Crystal	Space group	System	Method	Remark	Result
Bi10Te3	R-3m	-	r²SCAN+rVV10	without scattering by electrons; metallic, and in good metals electrons carry most of the heat; the lattice part leaves out scattering by electrons, so may be too high	mean lattice thermal conductivity with one isotope of each element at 300 K by the Boltzmann equation in r2SCAN 1.57 W/(m K)
CsSn$_{2}$(AsO$_{4}$)$_{3}$	R$\bar{3}$	temperature: 300	DFT-r2SCAN	-	mean lattice thermal conductivity with one isotope of each element at 300 K by the Boltzmann equation in r2SCAN 1.83 W/(m K); share of the heat-carrying phonons' scattering that is by four-phonon collisions at 300 K by the Boltzmann equation in r2SCAN 17.0 %; free path beyond which half of the heat is carried at 300 K by the Boltzmann equation in r2SCAN 44.0 nm